DFT results

| formula | space group | theory | remark | E(α = 1 μm⁻¹) [eV] |
|---|---|---|---|---|
| CaAs$_2$O$_6$ | No. 162 | r²SCAN with independent particles and HSE06's gap, where absorption reaches 1 per μm | by direct transitions alone, 0.31 eV above the indirect gap | 6.03 |